When a complex of a nitrogen-on-boron antisite defect and a boron-on-nitrogen antisite defect in h-boron nitride [P6_3/mmc] (S = 1/2 center of roughly Cs symmetry in charge state +1, lattice constants from experiment) is calculated with HSE06, the net spin on all the B atoms is 0.05 electrons and the net spin on all the N atoms is 0.95 electrons.

When the removal of one surface atom as SiCl(g) on initially bare Si(111), with adatoms and rest atoms (2×2), after adsorbing 2.0 HCl per nm² (1.53 nm² cell) is calculated with rev-vdW-DF2//r2SCAN+rVV10 (remark: not checked against measurements; a rebuilt layer, which a real surface needn't reach; an upper bound), the removal energy (at the easiest site found, with any ligands taken from the surface) is 4.61 eV.